DFT results

Formula & Space group & Functional & Result \\
\hline
Na3LaAc2Te6 & C2/m, no. 12 & DFT-HSE06 & theoretical E_gap 2.16 eV \\
Ni7Cu4Zn & P-1, no. 2 & DFT-r2SCAN & second-order elastic constant C44 66.1 GPa; second-order elastic constant C55 65.1 GPa; second-order elastic constant C66 90.9 GPa; second-order elastic constant C14 1.5 GPa; second-order elastic constant C15 36.1 GPa; second-order elastic constant C16 -1.3 GPa \\